PET-OMat-S (machine-learned potential) run on Zr8AlIn (P4/m, #83) finished: lowest zone-centre optic mode frequency (negative when imaginary) = 85.78 cm-1
PBEsol run on B3N2As (P3m1, #156), at 2 GPa finished: ρ_0λ along c = 24.92 10⁻¹⁶ Ω m²